Calculated properties

Within r²SCAN, the (102) surface of Ta4NiB (P4/nbm) (no spin) is found to have an electron work function of 3.92 eV. B19 PtMo was studied in r2SCAN+rVV10, where its magnetization M equals 0.00 μ_B/atom. Within HSE06, SnCd2GeP4 (I-4) is found to have a calculated E_g of 1.41 eV. Within r2SCAN+rVV10, KNa2GdI6 (C2) is found to have a shear modulus G of 6 GPa and an E-modulus of 14 GPa. Within HSE06, ilmenite-type magnesium metagermanate (remark: or more) is found to have a smallest HSE06-calculated vertical energy difference between the electron band and the next band near the CB edge of 3 eV. Ni5Co3 (P2/m) was studied in r²SCAN, where its largest local moment equals 2.02 μ_B, its spontaneous magnetization equals 1.26 T, its magnitude of the spin polarization at the Fermi level equals 69 % and its energy of the lowest non-ferromagnetic order relative to the ferromagnetic state equals 78 meV per magnetic atom. Within r²SCAN, Ba2ZnS3 (Pnma) is found to have a high-frequency dielectric constant ε_∞ (r2SCAN) of 5.01. Within r²SCAN, CdCaSi2P4 (I-4) is found to have a ρ of 3.15 g/cm^3, an energy relative to competing phases of 76 meV atom⁻¹ and a cohesive energy of 3.73 eV atom⁻¹. Within r²SCAN, the (010) face of MgCu2SiTe3Se (Cm) (remark: on (010), next to Cu) is found to have a dissociation barrier of adsorbed H2 (r2SCAN) of 0.64 eV, a r2SCAN H2(g) dissociative chemisorption barrier of 0.534 eV and a r2SCAN saddle-point energy for H2 dissociation of 0.53 eV. SnTi4O10 (P-1) was studied in r²SCAN, where its magnetization M equals 0.00 μ_B/atom. Within vdW-DF-cx, NdPbO (P4/nmm) is found to have an atomic volume of 22.4 A^3/atom. Sr4Fe3O10 (I4/mmm) was studied in r²SCAN, where its elongation ratio of the Wulff shape equals 1, its equilibrium crystal shape (ECS) flatness equals 1.466, its fractional area of the dominant set of symmetry-equivalent faces on the Wulff polyhedron equals 44 %, its average surface energy of the equilibrium crystal shape equals 0.84 J m-2, its 5 nm particle formation energy equals -2.297 eV atom⁻¹ and its Wulff crystal sphericity equals 0.83. The (310) face of TaHf4N4 (I4/m) was studied in r²SCAN, where its electron work function equals 2.74 eV. silver perrhenate (I41/a) was studied in HSE06, where its calculated lowest direct bandgap equals 4.26 eV, its ρ equals 6.64 g/cm^3 and its energy relative to competing phases equals -146 meV atom⁻¹. In the lab, it shows a density of 7.05 g/cm³ (298 K). Y4Ge5Si2 (P2/m) was studied in r²SCAN, where its ΔH_f equals -0.72 eV atom⁻¹. The (201) face of Ga2Pt4Ca (P42/mnm) was studied in r²SCAN, where its E_surf equals 1.41 J m-2.